Computed values

Within rev-vdW-DF2, trigonal Ga2B2N3As [P3m1] (at 4 gigapascals) is found to have a reflectance at 589 nm of 59.97 %, a refractive index at 589 nm of 1.192, an extinction coefficient at 589 nm of 2.665, a refractive index at 193 nm of 1.368 and an extinction coefficient at 193 nm of 1.664.

TiAl2 [Pmmn] (+1.5% biaxial strain in the (001) plane) was studied in r²SCAN, where its theoretical band gap equals 0.0 eV.

Within WC, tetragonal FeAlGe [P4_2/mmc] is found to have a density of states within about 0.2 eV of the Fermi level of 0.633 states/eV per atom.

Within PET-OMat-S (machine-learned potential), tetragonal W2MnPtNi2 [P4mm] (remark: not the ground state) is found to have a lowest optical phonon at the zone centre (negative if imaginary) of 65.02 cm⁻¹.

cubic perovskite BaVO3 was studied in LAK (remark: doubtful), where its net moment equals 0.2 μB/atom.

trigonal Hf2ZrS5Se [P3m1] was studied in PET-OMAD-S+D3(BJ) (machine-learned potential), where its bulk modulus equals 48 GPa.

Within r²SCAN+SOC, monoclinic Sc5TiRu8In2 [P2/m] is found to have a density of states within about 0.4 eV of the Fermi level of 0.766 states/eV per atom.

Within r²SCAN, orthorhombic Ti12HfIn3 [Imm2] (at 3 gigapascals) is found to have a volume of 18 Å³/atom.